m-HfO2(010) with TiN(001) top and bottom electrodes and 7.5 additional O atoms per nm², Ti atom (bonded to 3 O at 1.85 to 2.17 Å, 3 N at 2.05 to 2.63 Å and 1 F at 2.47 Å; bonded to the added F; 0.9 Å outside the electrode's outer plane) at interstitial F (0.6 Å outside the electrode's outer plane) in a stack; PBEsol ΔSCF on r2SCAN geometries (remark: atoms' shifts narrowly missed their lab check; one small model of the interface; includes a wider rearrangement of the stack; atoms move off their sites); Ti 2p chemical shift relative to the same atom in the absence of the defect: -0.18 eV; Ti 2p binding-energy shift excluding final-state screening, vs. the same atom with no defect: -0.32 eV; final-state term of ΔEB(Ti 2p) relative to the same atom in the defect-free model: 0.14 eV
amorphous In-Ga oxide (In:Ga = 1:1), In atom (bonded to 5 O at 2.07 to 2.32 Å), defect-free, quenched sample 6; r2SCAN with semicore states (remark: such values missed their lab check, which had only other elements; a learned potential made the glass); ¹¹⁵In C_Q: 296 MHz
otherwise H-covered Si(111), band of the symmetric Si-H stretch of SiH3 bonded to Si (2 modes per cell) at the reacting site after the step Si2H6(g) → SiH3* + SiH3* (at two neighbouring top atoms (bare Si and bare Si)), 1.2 nm² cell; PBEsol (remark: the product may have lower forms); mean internuclear distance r of the bonds taking part in the stretch: 1.500 Å
shorted metal-ferroelectric-metal structure of Pca2_1 Hf0.5Zr0.5O2(001) with W(110) as top and bottom electrodes, film of 8 cation layers, cation-ordered alloy, lattice-matched bcc W, sharp interfaces and one domain, cubic fluorite as the P = 0 reference, first metal plane of the top electrode made of Ru; TASK on r2SCAN+rVV10 geometries (remark: not checked against measurements; an electrode reconstructed; such voltages were far off in lab checks, mostly with the wrong sign); built-in potential difference at zero D field (electron SBH, top minus bottom): 0.36 V
hexafluorobutadiene adsorbed on bare hexagonal La2O3(0001), molecularly adsorbed at 0.83 per nm²; r2SCAN+rVV10 (remark: at best metastable, as a reacted form is lower in r2SCAN+rVV10); Bader charge on the adsorbate (net, positive for electron loss): -0.29 e; E_vac(after adsorption) − E_vac(before adsorption): 0.86 eV
amorphous In-Ga oxide (In:Ga = 1:5), Ga atom (bonded to 5 O; 3.09 Å from the defect) at an O vacancy with two H 4.0 and 5.8 Å away (charge +2; as one H on metal and a hydroxyl; the missing O was bonded to 3 Ga; the metals nearest to the vacant site are Ga at 2.1 Å, Ga at 2.2 Å, Ga at 2.6 Å, Ga at 2.8 Å and Ga at 3.0 Å); r2SCAN (remark: such values missed their lab check; a learned potential made the glass; includes a lasting rearrangement of the glass); quadrupole interaction constant C_Q of the ⁷¹Ga nucleus: 10.3 MHz; η (EFG): 0.69
amorphous In-Ga-O with In:Ga = 2:1, In atom (bonded to 6 O; 3.78 Å from the defect) at interstitial H (charge -1; as H on metal; nearest metals In at 1.8 Å, In at 1.9 Å, In at 2.9 Å, In at 3.0 Å and Ga at 3.7 Å); HSE06 on r2SCAN geometries (remark: such values missed their lab check, which had only other elements; a learned potential made the glass; usually not the lowest form at this charge); ¹¹⁵In C_Q: -156 MHz
ordered Hf0.5Zr0.5O2 (Pc, monoclinic), La_{Hf}–Y_{Hf}, polar orthorhombic phase, Hf and Zr in alternate (001) planes, charge -1, spin 1/2, about C1 symmetry, nucleus: Y with 8 O at 2.15 to 2.94 Å, part of the defect, 2.22 Å from the atom with the most spin; DD-PBE0 on HSE06 geometries (remark: this charge is never the stable one; the isotropic part lacks core polarization); A_iso(⁸⁹Y): 7.40 MHz; anisotropic ⁸⁹Y hyperfine parameter b (A∥ = a + 2b): -0.48 MHz